Simulation summary

GGA-PBE run on SnSi2C3 (P3m1), on the lattice of GeSi2C3 finished: computed E_g (direct) = 2.463 eV
DFT-LDA run on trigonal Y3GaN4 (P3m1, #156) finished: computed E_g (direct) = 1.237 eV